| crystal | system | functional | remark | result |
|---|---|---|---|---|
| c-In₂O₃ | O self-interstitial, charge state -1, total spin 1/2, approximate point group C1 | DD-PBE0 on HSE06 geometries | this charge is never the stable one | net spin on all the In atoms -0.01 electrons; net spin on all the O atoms 1.01 electrons |
| InP | vacant In site, S = 1/2 center, net charge -2, symmetry ~C3v | HSE06 | - | net spin on all the In atoms 0.04 electrons; net spin on all the P atoms 0.96 electrons |